First-principles data

[PBEsol] monoclinic AgHg₂GaSe₂S₂ (Cm, monoclinic): bulk modulus B0 = 46 GPa
[PBEsol] rhombohedral Al₅N₃P₂ (R3̄m, rhombohedral): bulk modulus B0 = 169 GPa
[PBEsol] Ta2VCo2Ru (C2/m): bulk modulus B0 = 265 GPa
[SevenNet-l3i5 (machine-learned potential)] tetragonal Zr₂TiSn (P4/mmm, tetragonal): bulk modulus B0 = 108 GPa